Calculated properties

According to MACE-MPA-0 (machine-learned potential), tetragonal ordered Mg<sub>0.5</sub>Cd<sub>0.25</sub>Zn<sub>0.25</sub>Se [#115] has an elastic constant C44 of 25.01 GPa, a Poisson's ratio (Hill average) of 0.329, a longitudinal speed of sound in a polycrystal of 4.098 km/s, a transverse speed of sound in a polycrystal of 2.067 km/s and an elastic Debye temperature of 230.1 K.
At the PET-MAD-S 1.6 (machine-learned potential) level, rhombohedral Ga<sub>4</sub>InAl<sub>2</sub>N<sub>7</sub> [#160] shows an elastic constant C44 of 124.2 GPa, a Poisson's ratio (Hill average) of 0.253, a longitudinal speed of sound in a polycrystal of 8.010 km/s, a transverse speed of sound in a polycrystal of 4.605 km/s and an elastic Debye temperature of 719.0 K.
According to DFT-PBEsol, rhombohedral Ba<sub>3</sub>LaY<sub>3</sub>O<sub>9</sub> [#146] has an elastic constant C44 of 32.41 GPa, a highest zone-centre vibration of the computed cell of 634.5 cm⁻¹, a Poisson's ratio (Hill average) of 0.331, a longitudinal speed of sound in a polycrystal of 5.340 km/s, a transverse speed of sound in a polycrystal of 2.684 km/s and an elastic Debye temperature of 346.2 K.
At the PET-OMat-S (machine-learned potential) level, FeIn3 [P42/mnm] shows an elastic constant C44 of 52.83 GPa, a Poisson's ratio (Hill average) of 0.278, a longitudinal speed of sound in a polycrystal of 4.066 km/s, a transverse speed of sound in a polycrystal of 2.256 km/s and an elastic Debye temperature of 270.1 K.
At the PET-OMAD-S (machine-learned potential) level, tetragonal LaAu<sub>4</sub> [#139] shows an elastic constant C44 of 3.63 GPa, a Poisson's ratio (Hill average) of 0.453, a longitudinal speed of sound in a polycrystal of 2.870 km/s, a transverse speed of sound in a polycrystal of 0.838 km/s and an elastic Debye temperature of 102.9 K.
According to Stillinger-Weber (force field), rhombohedral ordered Cd<sub>0.6</sub>Zn<sub>0.4</sub>Se<sub>0.2</sub>Te<sub>0.8</sub> [#160] has an elastic constant C44 of 18.60 GPa, a Poisson's ratio (Hill average) of 0.306, a longitudinal speed of sound in a polycrystal of 3.672 km/s, a transverse speed of sound in a polycrystal of 1.942 km/s and an elastic Debye temperature of 207.2 K.
At the PET-OMat-S (machine-learned potential) level, hexagonal NbW<sub>4</sub>TiC<sub>6</sub> [#187] shows an elastic constant C44 of 154.4 GPa, a Poisson's ratio (Hill average) of 0.247, a longitudinal speed of sound in a polycrystal of 6.948 km/s, a transverse speed of sound in a polycrystal of 4.026 km/s and an elastic Debye temperature of 602.6 K.
At the SevenNet-0 (machine-learned potential) level, tetragonal BaNi<sub>2</sub>Pb<sub>2</sub>O<sub>7</sub> [#139] (remark: not the ground state) shows an elastic constant C44 of 42.48 GPa, a Poisson's ratio (Hill average) of 0.322, a longitudinal speed of sound in a polycrystal of 5.024 km/s, a transverse speed of sound in a polycrystal of 2.576 km/s and an elastic Debye temperature of 357.3 K.
At the PET-MAD-S 1.6 (machine-learned potential) level, tetragonal ScBi<sub>2</sub>O<sub>4</sub>Br [#123] shows an elastic constant C44 of 25.31 GPa, a Poisson's ratio (Hill average) of 0.270, a longitudinal speed of sound in a polycrystal of 4.223 km/s, a transverse speed of sound in a polycrystal of 2.372 km/s and an elastic Debye temperature of 309.3 K.
According to PBE0, LiNaAlGaS4 [I-4] has an elastic constant C44 of 29.51 GPa, a highest zone-centre vibration of the computed cell of 446.1 cm⁻¹, an energy of mixing from LiNaAl2S4 and LiNaGa2S4 in the I-4 structure of 1.625 meV/atom, a Poisson's ratio (Hill average) of 0.321, a longitudinal speed of sound in a polycrystal of 5.278 km/s and a transverse speed of sound in a polycrystal of 2.710 km/s.
At the PET-OMat-S (machine-learned potential) level, SrSe3 [P-421m] shows an elastic constant C44 of 17.62 GPa, a Poisson's ratio (Hill average) of 0.260, a longitudinal speed of sound in a polycrystal of 3.395 km/s, a transverse speed of sound in a polycrystal of 1.933 km/s and an elastic Debye temperature of 214.1 K.
According to PET-MAD-S 1.6 (machine-learned potential), rhombohedral TiNbMoP<sub>3</sub> [#146] has an elastic constant C44 of 167.2 GPa, a Poisson's ratio (Hill average) of 0.209, a longitudinal speed of sound in a polycrystal of 7.287 km/s, a transverse speed of sound in a polycrystal of 4.419 km/s and an elastic Debye temperature of 588.8 K.
According to DFT-PBEsol, cubic InYScAl [#216] has an elastic constant C44 of 62.30 GPa, a Drude plasma energy (mean over directions) of 3.260 eV, a resistivity times mean free path, ρλ (mean over directions) of 24.24 10⁻¹⁶ Ω m² and a Poisson's ratio (Hill average) of 0.331.
At the PET-OMat-S (machine-learned potential) level, tetragonal HfAuAg [#107] shows an elastic constant C44 of 53.62 GPa and a Poisson's ratio (Hill average) of 0.399.
According to PET-OMat-S (machine-learned potential), Sr3MgIn2 [P4/mmm] has an elastic constant C44 of 25.38 GPa, a Poisson's ratio (Hill average) of 0.220, a longitudinal speed of sound in a polycrystal of 3.472 km/s, a transverse speed of sound in a polycrystal of 2.080 km/s and an elastic Debye temperature of 210.0 K.
According to PET-OMat-S+D3(BJ) (machine-learned potential), rhombohedral CdGa<sub>4</sub>As<sub>4</sub>Te [#160] has an elastic constant C44 of 21.64 GPa, a Poisson's ratio (Hill average) of 0.291, a longitudinal speed of sound in a polycrystal of 4.190 km/s, a transverse speed of sound in a polycrystal of 2.275 km/s and an elastic Debye temperature of 258.6 K.